Q: What does HSE06 hybrid DFT give for CuCN [No. 160]?
A: The magnetic moment is 0.00 μB/atom.

Q: What does r2SCAN meta-GGA give for ordered Ba0.5Sr0.5O2 [No. 122]?
A: The magnetic moment is 0.00 μB/atom.

Q: What does DFT (PBE) give for MoS2 [No. 44]?
A: The magnetic moment is 0.00 μB/atom.

Q: What does HSEsol give for CsAlI4 [P21/c]?
A: The magnetic moment is 0.00 μB/atom.

Task: estimate the r2SCAN meta-GGA result for Rb5Cu4O9 [Immm].
Answer: magnetic moment 0.00 μB/atom

Task: estimate the r²SCAN+U result for NiMn3O8 [R-3m].
Answer: magnetic moment 0.00 μB/atom

Q: What does r²SCAN+rVV10 give for K2MnPdI6 [P21/c]?
A: The magnetic moment is 0.00 μB/atom.

Task: estimate the r²SCAN+rVV10 result for Rb2HgSe [No. 225].
Answer: magnetic moment 0.00 μB/atom

Q: What does r²SCAN+rVV10 give for BiPd3O6 [Cmmm]?
A: The magnetic moment is 0.00 μB/atom.

Task: estimate the DFT (PBEsol) result for LaPtCu [No. 194].
Answer: magnetic moment 0.00 μB/atom

Q: What does r²SCAN+U give for LiVP2O7 [No. 4]?
A: The magnetic moment is 0.18 μB/atom.

Task: estimate the r²SCAN+U result for Cs5Co2O7 [No. 2].
Answer: magnetic moment 0.00 μB/atom

Q: What does r2SCAN meta-GGA give for CuTa3Se6 [No. 189]?
A: The magnetic moment is 0.00 μB/atom.

Task: estimate the DFT (PBE) result for LuSF [No. 63].
Answer: magnetic moment 0.00 μB/atom

Q: What does r2SCAN meta-GGA give for rock-salt ZrN [Fm-3m]?
A: The magnetic moment is 0.00 μB/atom.

Task: estimate the r2SCAN meta-GGA result for TlFe(SeO4)2 [No. 150].
Answer: magnetic moment 0.42 μB/atom

Q: What does r2SCAN meta-GGA give for CsKNiP2 [No. 63]?
A: The magnetic moment is 0.00 μB/atom.

Task: estimate the r2SCAN meta-GGA result for Ni9H [No. 164] (remark: the magnetic order is undecided).
Answer: magnetic moment 0.60 μB/atom

Q: What does r2SCAN meta-GGA give for YbHf2O4S [Cmcm]?
A: The magnetic moment is 0.00 μB/atom.

Q: What does r2SCAN meta-GGA give for RaTiO3 [No. 160]?
A: The magnetic moment is 0.00 μB/atom.

Q: What does r²SCAN+rVV10 give for Rb2AgAuI6 [No. 12]?
A: The magnetic moment is 0.00 μB/atom.

Q: What does HSEsol give for HgAl2Te4 [No. 121]?
A: The magnetic moment is 0.00 μB/atom.

Task: estimate the r2SCAN meta-GGA result for Be2AlB [No. 107].
Answer: magnetic moment 0.00 μB/atom

Q: What does DFT (PBE) give for ErW2B2 [No. 15] (remark: 4f moments left out)?
A: The magnetic moment is 0.00 μB/atom.